Computed values

Compound	Space group	System	Theory	Remark	Relative decrease in lattice thermal conductivity κL at room temperature [%]	Added lattice thermal resistivity Δ(1/κL) at room temperature [m K/kW]
α-Al2O3	R-3c	Cu on Al's site, neutral, 2 unpaired electrons, 1e20 defects/cm³, averaged over directions	HSE06 (partly with r2SCAN force constants) + T-matrix and Boltzmann transport	the same calculation in r2SCAN missed its lab check; leaves out scattering by the defect's spin or reorientation	11	3.2
zinc-blende InP	F4̄3m	substitutional Bi on the In site (Bi_{In}), neutral charge state, defect density 1×10²⁰ cm⁻³	r2SCAN + T-matrix and Boltzmann transport	this method missed its lab check	70	36
C	Fd-3m	Sb on C's site, charge +1, no free-carrier scattering, 1e20 defects/cm³	HSE06 (partly with r2SCAN force constants) + T-matrix and Boltzmann transport	the same calculation in r2SCAN missed its lab check on dopants that give free carriers; from a small supercell, whose images affect the defect strongly	81	1.6
beta-SiC	-	substitutional Mo on the Si site (Mo_{Si}), defect conc. 1E20/cm³, zero charge, 2 unpaired e⁻	HSE06 (partly with r2SCAN force constants) + T-matrix and Boltzmann transport	the same calculation in r2SCAN missed its lab check; leaves out scattering by the defect's spin or reorientation; may not be converged in the phonon mesh; from a small supercell, whose images affect the defect strongly	59	2.6
monoclinic HfO2	P21/c	vacancy on Hf's site, charge -4, no free-carrier scattering, 1e20 defects/cm³, averaged over directions	r2SCAN + T-matrix and Boltzmann transport	this method missed its lab check on dopants that give free carriers; the defect's scattering is probably a little low; the change in the bonds probably reaches beyond the atoms calculated; the host's anharmonic force constants fit less well than usual; a lower structure may have been missed; this charge state may not be the stable one	36	44
beta-Ga₂O₃	-	substitutional As on the Ga site (As_{Ga}), Ga_oct site, charge state +2, n_def = 1 × 10²⁰ cm⁻³, scattering by free carriers not included, isotropic average	r2SCAN + T-matrix and Boltzmann transport	this method missed its lab check on dopants that give free carriers; the defect's scattering is probably a little low; probably a little high, from the phonon mesh	7.9	4.6
bixbyite In₂O₃	-	substitutional Li on the In site (Li_{In}), In site with C2 symmetry, charge state -2, free-carrier scattering neglected, defect concentration 1 × 10²⁰ cm⁻³	HSE06 (partly with r2SCAN force constants) + T-matrix and Boltzmann transport	the same calculation in r2SCAN missed its lab check on dopants that give free carriers; the defect's scattering is probably a little low; the change in the bonds probably reaches beyond the atoms calculated; rough, as an atom is too loosely held to be harmonic	21	21
ZnInGaO₄	R3m	Mg at an interstitial site (Mgᵢ), ordered structure, charge state +2, phonon-carrier scattering neglected, defect concentration 1×10²⁰ cm⁻³, directionally averaged	HSE06 (partly with r2SCAN force constants) + T-matrix and Boltzmann transport	the same calculation in r2SCAN missed its lab check on dopants that give free carriers; the defect's scattering is probably a little low; the real, disordered material conducts heat much less well; probably a little high, from the phonon mesh	21	11
zinc-blende GeSi	F4̄3m	substitutional Sn on the Si site (Sn_{Si}), modeled as ordered, uncharged defects at 1E20/cm³	HSE06 (partly with r2SCAN force constants) + T-matrix and Boltzmann transport	the same calculation in r2SCAN missed its lab check; the real, disordered material conducts heat much less well	59	11
c-BN	-	substitutional As on the B site (As_{B}), neutral charge state, defect density 1×10²⁰ cm⁻³	HSE06 (partly with r2SCAN force constants) + T-matrix and Boltzmann transport	the same calculation in r2SCAN missed its lab check; from a small supercell, whose images affect the defect strongly	69	2.5
diamond cubic Si	-	W at an interstitial site (Wᵢ), neutral charge state, defect density 1×10²⁰ cm⁻³	r2SCAN + T-matrix and Boltzmann transport	this method missed its lab check	72	15
B1 MgO	-	substitutional Ge on the Mg site (Ge_{Mg}), neutral charge state, defect density 1×10²⁰ cm⁻³	PBEsol (partly with r2SCAN force constants) + T-matrix and Boltzmann transport	the same calculation in r2SCAN missed its lab check	24	5.8
zinc-blende GaAs	F-43m	C on As's site, charge -1, no free-carrier scattering, 1e20 defects/cm³	r2SCAN + T-matrix and Boltzmann transport	this method missed its lab check on dopants that give free carriers; the defect's scattering is probably a little low	29	9.4